Computed values

At the DLPNO-CCSD(T)/CBS//B3LYP-D4 plus ωB97M-V/SMD solvation level, the aqueous cleavage of the Si-Si bond of SiH(SiH3)2-SiH3 (a cluster model of silicon) by OH⁻ (1 further explicit water, etchant at 1 mol/L, associative path) (remark: this method missed its lab check; the change with temperature is unreliable; with so few waters the barrier may be far off) shows a log₁₀(k_TST/s⁻¹) per bond (80 °C, [etchant] = 1 M) of 5.7.
According to PBEsol, wurtzite GaN with Zn on 4.17% of the cation sites and Ge on 4.17% of the cation sites (stress-free, one quasi-random Ga44Zn2Ge2N48 cell, uniform polarization reversal through the layered hexagonal structure) (remark: the same calculation in r2SCAN+rVV10 missed its lab check; real films switch at far lower fields) has a forward intrinsic coercive field (maximum-slope estimate from the switching path) of 38.7 MV/cm and an intrinsic coercive field from the maximum slope of the switching path, backward of 38.8 MV/cm.
At the HSE06+D3(BJ)//r2SCAN+rVV10 level, Cu_2 cluster on the bare buckled-dimer Si(100) surface in its p(2×2) cell (lowest-energy isomer identified, without surface reaction) (remark: the same calculation in r2SCAN+rVV10 missed its lab check; may include a change of the surface itself) shows a cohesive energy per atom of the adsorbed cluster, including its bonding to the surface, vs. free atoms (positive = bound) of 3.04 eV.
At the PBEsol at r2SCAN's lattice level, a nitrogen–nitrogen defect pair (N_O–N_O) in anatase titanium(IV) oxide (charge state +4, C2 symmetry) shows a d(N–N) at the defect of 1.119 Å.
According to HSE06 on r2SCAN geometries, a Zn atom (bonded to 5 O; 3.80 Å from the defect) at interstitial H (charge -1; as a hydroxyl; nearest metals Zn at 2.5 Å, Zn at 2.5 Å, Zn at 2.5 Å, Zn at 2.8 Å and Ga at 3.2 Å) in non-crystalline In–Ga–Zn oxide with [In]:[Ga]:[Zn] = 1:1:4 (remark: such values missed their lab check; a learned potential made the glass; it may ionize in a larger cell; metals trap two of the electrons, and in HSE06 such forms are almost never as stable as charge +1) has a ⁶⁷Zn quadrupolar coupling constant C_Q of 17.9 MHz.
According to r2SCAN, an O atom (bonded to 2 In and 2 Zn; 2.62 Å from the defect) at interstitial H (charge -1; as a hydroxyl; nearest metals Zn at 2.2 Å, In at 2.4 Å, Zn at 2.4 Å, Zn at 2.7 Å and Zn at 3.0 Å) in non-crystalline In–Ga–Zn oxide with [In]:[Ga]:[Zn] = 1:1:2 (remark: such values missed their lab check; a learned potential made the glass; it may ionize in a larger cell; metals trap two of the electrons, and in HSE06 such forms are almost never as stable as charge +1) has a ¹⁷O quadrupole coupling constant (C_Q) of -2.00 MHz and an EFG tensor asymmetry of 0.74.
At the r2SCAN level, BAs (F-43m) with 3.12% of the As atoms replaced by O (1.1×10²¹ cm⁻³) (neutral dopants in a periodic supercell, undoped r2SCAN lattice parameters, C2v site symmetry, without SOC) (remark: not checked against measurements; another form is close in energy, and other methods may prefer it) shows a conduction band velocity normalized to the undoped band's at the level one electron per dopant would reach (corrected for the dopant array's band folding) of 0.93, a conduction-band spectral weight after unfolding, at the energy one electron per impurity atom would reach of 73 %, an O-projected weight of the conduction band at the EF expected for one electron per dopant of 0.9 % and a percentage contribution of the replaced atom to the undoped conduction band, at the level it would fill to if each dopant gave one electron of 1.7 %.
At the one-shot HSE06 on r2SCAN+rVV10 orbitals and geometries level, a free-standing (110) film of 6 cation layers cut from rutile (P42/mnm) TiO2 (2×1 cell, bare, doped with 1 Zn for Ti and 1 O vacancy per 38 Å² cell, dopants in the middle layers) (remark: not checked against measurements) shows a solution energy (taking up wurtzite ZnO and giving off rutile TiO2) of 1.573 eV per Zn.
At the rev-vdW-DF2 level, the decomposition (CH3)2NNH2* → N(CH3)2* + NH2* at 2.3 (Cp) nm⁻² precoverage on Mo(110) (lateral cell area: 1.75 nm²) (remark: this method missed its lab check on clean surfaces' barriers; the clean surface's cell may differ in width) shows a transition-state destabilization relative to the clean surface, both energies referenced to the gas (positive = less stable) of 0.51 eV.
At the binary-encounter-Bethe (BEB) theory on G0W0 levels//ωB97X-D3(BJ) level, gaseous CF3CH2OH (name: 2,2,2-trifluoroethanol) (remark: not checked against measurements) shows a total cross section for ionization by electron impact at 100 eV of 9.24 Å², a total cross section for ionization by electron impact at 200 eV of 8.32 Å², a total cross section for ionization by electron impact at 500 eV of 5.40 Å² and a total cross section for ionization by electron impact at 1000 eV of 3.42 Å².
According to rev-vdW-DF2, the reaction Ir(acac)3* → Ir(acac)2* + acac* on Ir(211) precovered with 4.4 Al per nm² (1.82 nm² cell, acac: acetylacetonate) (remark: this method missed its lab check on clean surfaces' barriers; DFT didn't follow the whole path; the clean surface's value is doubtful) has a transition-state destabilization relative to the clean surface, both energies referenced to the gas (positive = less stable) of 0.05 eV.
According to r2SCAN, the 23 O atoms (those within 4 Å of the defect) at an O vacancy holding two H (charge 0; as two H on metals; the missing O was bonded to 2 In, 1 Ga and 1 Zn; nearest metals Zn at 1.7 Å, Ga at 2.0 Å, In at 2.8 Å, In at 2.8 Å and In at 3.2 Å) in non-crystalline In–Ga–Zn oxide with [In]:[Ga]:[Zn] = 3:2:1 (remark: not checked against measurements; a learned potential made the glass; includes a lasting rearrangement of the glass) has an average defect-induced change in the initial-state O 1s binding energy of the same atoms of 0.01 eV.